Simulation summary

Task: estimate the DFT-PBE result for ordered Ge₀.₂₅Si₀.₇₅ (Imm2).
Answer: lowest zone-center optical phonon frequency (negative if imaginary) 79.68 cm^-1